Compound & Space group & System & Theory & ΔHf [eV atom⁻¹] & experimental value \\
\hline
2H-NbTe2 & - & - & r2SCAN+rVV10 & -0.54 & - \\
NaMnF5 & #4 & - & r2SCAN+U & -2.71 & - \\
InCl & #62 & - & GGA-PBE & -0.87 & InCl (II): formation enthalpy = -44.5 kcal/mol (298 K) \\
KCuWS4 & #82 & - & r²SCAN & -0.86 & - \\
Ti2VN3 & I4/mmm & no spin & r²SCAN & -1.69 & - \\
TlRhSnBr6 & #1 & - & vdW-DF-cx & -0.63 & - \\
TlScZrS4 & #12 & - & r2SCAN+rVV10 & -1.66 & - \\
BaPb2F6 & #143 & without spin polarization & PBE0 & -2.93 & - \\